DFT results

PBEsol+D3(BJ) predicts that a 2D sheet of trigonal InSiTe$_3$ (P$\bar{3}$1m) (2L) has an electron affinity of 4.33 eV.